Calculated properties

At the PBEsol + non-self-consistent spin-orbit coupling on rescaled r²SCAN geometries level, a free-standing 1.1 nm thick (100) film of CoSi in P213 (20 atomic layers, both faces Co/Si-terminated and cut 0.87 Å above the next Co/Si layer, with 5.2 Cl atoms/nm² adsorbed in an ordered layer on the top face, 300 K, current along the more conductive in-plane <100> axis) (remark: not checked against measurements; functionals differ widely on its moments) shows a G_ball/W (ΔEF = -0.2 eV) of 4.96 G₀/nm, a G_ball/W (ΔEF = -0.1 eV) of 3.85 G₀/nm, a G_ball/W (ΔEF = +0.1 eV) of 4.19 G₀/nm and a G_ball/W (ΔEF = +0.2 eV) of 3.41 G₀/nm.

At the r2SCAN level, a free-standing (110) nanofilm (thickness 1.13 nm) of tetragonal Mo1 Si2 in No. 139 (5 layers of atoms, upper face decorated with ordered chlorine adatoms (5.6 nm⁻²), J ∥ [11̄0], T = 300 K) (remark: not checked against measurements) shows a G_ball/W (ΔEF = -0.2 eV) of 4.99 G₀/nm, a G_ball/W (ΔEF = -0.1 eV) of 4.55 G₀/nm, a G_ball/W (ΔEF = +0.1 eV) of 5.48 G₀/nm and a G_ball/W (ΔEF = +0.2 eV) of 5.68 G₀/nm.

At the PBEsol on rescaled r²SCAN geometries level, a free-standing (111) nanofilm (thickness 1.24 nm) of orthorhombic Si2 Ti1 in No. 70 (a the shortest and c the longest lattice parameter, 20-atomic-layer film, Si-terminated top and bottom by a cut 0.28 Å above the next Si layer, Cl coverage of 4.4 atoms/nm² as an ordered layer on the top face, temperature 300 K, transport direction [101̄]) (remark: not checked against measurements) shows a G_ball/W (ΔEF = -0.2 eV) of 6.11 G₀/nm, a G_ball/W (ΔEF = -0.1 eV) of 5.80 G₀/nm, a G_ball/W (ΔEF = +0.1 eV) of 5.74 G₀/nm and a G_ball/W (ΔEF = +0.2 eV) of 5.62 G₀/nm.

According to RPBE on rescaled r²SCAN geometries, a free-standing (110) nanofilm (thickness 0.42 nm) of tetragonal Al3 Zr1 in No. 139 (D0₂₃-type film of 3 atomic planes, Al termination on both sides, T = 300 K, I ∥ [11̄0]) (remark: not checked against measurements; partly reconstructed from the ideal cut) has a width-normalised Sharvin conductance GSh/W of 2.62 G₀/nm, a ballistic Landauer conductance per cross-sectional area G/A of 0.473 ×10¹⁵ S/m², a ballistic conductance per area normalized to the bulk value of 1.12 and a conductivity relative to bulk at the same constant relaxation time of 0.853.

According to RPBE on rescaled r²SCAN geometries, a free-standing (010) nanofilm (thickness 0.8 nm) of orthorhombic Ru2 Si1 in No. 62 (4-monolayer film, J ∥ [001], 300 K) (remark: not checked against measurements) has a G_ball/W (ΔEF = -0.2 eV) of 3.50 G₀/nm, a G_ball/W (ΔEF = -0.1 eV) of 3.34 G₀/nm, a G_ball/W (ΔEF = +0.1 eV) of 4.14 G₀/nm and a G_ball/W (ΔEF = +0.2 eV) of 3.91 G₀/nm.

According to r2SCAN, a free-standing (0001) nanofilm (thickness 2.94 nm) of trigonal N1 Ta2 in No. 164 (18 atomic planes, Ta termination top and bottom, bulk-truncated d12(Ta–N) = 1.26 Å, 300 K, I ∥ [11̄00]) (remark: not checked against measurements) has a width-normalised Sharvin conductance GSh/W of 20.6 G₀/nm, a ballistic Landauer conductance per cross-sectional area G/A of 0.545 ×10¹⁵ S/m², a ballistic conductance per area normalized to the bulk value of 0.771 and a conductivity relative to bulk at the same constant relaxation time of 0.573.

At the RPBE on rescaled r²SCAN geometries level, a free-standing (100) nanofilm (thickness 0.42 nm) of orthorhombic Al1 Cu3 in No. 59 (2-layer slab (a shorter than b), T = 300 K, transport along [001]) (remark: not checked against measurements) shows a width-normalised Sharvin conductance GSh/W of 6.03 G₀/nm, a ballistic Landauer conductance per cross-sectional area G/A of 1.09 ×10¹⁵ S/m², a ballistic conductance per area normalized to the bulk value of 1.16 and a conductivity relative to bulk at the same constant relaxation time of 1.11.

According to RPBE on rescaled r²SCAN geometries, a free-standing (111) nanofilm (thickness 1.19 nm) of cubic Ag in No. 225 (5 layers of atoms, upper face decorated with ordered oxygen adatoms (6.9 nm⁻²), J ∥ [12̄1], T = 300 K) (remark: not checked against measurements) has a G_ball/W (ΔEF = -0.2 eV) of 8.84 G₀/nm, a G_ball/W (ΔEF = -0.1 eV) of 9.62 G₀/nm, a G_ball/W (ΔEF = +0.1 eV) of 10.4 G₀/nm and a G_ball/W (ΔEF = +0.2 eV) of 10.4 G₀/nm.

At the PBEsol level, a free-standing (111) nanofilm (thickness 0.68 nm) of cubic Pt in No. 225 (3 layers of atoms, upper face decorated with ordered oxygen adatoms (7.5 nm⁻²), J ∥ [101̄], T = 300 K) (remark: not checked against measurements) shows a width-normalised Sharvin conductance GSh/W of 8.52 G₀/nm, a ballistic Landauer conductance per cross-sectional area G/A of 0.973 ×10¹⁵ S/m², a ballistic conductance per area normalized to the bulk value of 0.455, a conductivity relative to bulk at the same constant relaxation time of 0.274 and a ballistic conductance normalised by that of the bare film for the same transport direction of 0.509.

According to PBEsol on rescaled r²SCAN geometries, a free-standing (111) nanofilm (thickness 2.96 nm) of cubic Ta in No. 229 (31-monolayer film, J ∥ [12̄1], 300 K) (remark: not checked against measurements; functionals differ widely on its moments) has a G_ball/W (ΔEF = -0.2 eV) of 35.8 G₀/nm, a G_ball/W (ΔEF = -0.1 eV) of 32.6 G₀/nm, a G_ball/W (ΔEF = +0.1 eV) of 28.8 G₀/nm and a G_ball/W (ΔEF = +0.2 eV) of 27.9 G₀/nm.

According to PBEsol on rescaled r²SCAN geometries, a free-standing 1.17 nm thick (10-10) film of Ru in P63/mmc (10 atomic layers, both faces Ru-terminated and cut 0.78 Å above the next layer, with 8.7 H atoms/nm² adsorbed in an ordered layer on the top face, 300 K, current along [1-210]) (remark: not checked against measurements; functionals differ widely on its moments) has a width-normalised Sharvin conductance GSh/W of 19.1 G₀/nm, a ballistic Landauer conductance per cross-sectional area G/A of 1.27 ×10¹⁵ S/m², a ballistic conductance per area normalized to the bulk value of 0.865, a conductivity relative to bulk at the same constant relaxation time of 0.595, a ratio of majority-spin to total ballistic conductance of 50 % and a ballistic conductance normalised by that of the bare film for the same transport direction of 0.909.

At the r2SCAN level, a free-standing (100) nanofilm (thickness 2.93 nm) of cubic Hf1 N1 in No. 225 (13-monolayer film, J ∥ [011], 300 K) (remark: not checked against measurements) shows a G_ball/W (ΔEF = -0.2 eV) of 35.5 G₀/nm, a G_ball/W (ΔEF = -0.1 eV) of 37.4 G₀/nm, a G_ball/W (ΔEF = +0.1 eV) of 38.5 G₀/nm and a G_ball/W (ΔEF = +0.2 eV) of 39.6 G₀/nm.